Calculated properties

PBEsol on HSE06 geometries predicts that interstitial H next to interstitial H in rutile TiO2 (space group P42/mnm) (charge 0, spin 1, about C1 symmetry, nucleus: Ti with 6 O at 1.99 to 2.04 Å, 5.46 Å from the atom with the most spin) (remark: not checked against measurements) has a quadrupole coupling eQVzz/h of ⁴⁷Ti of 6.47 MHz.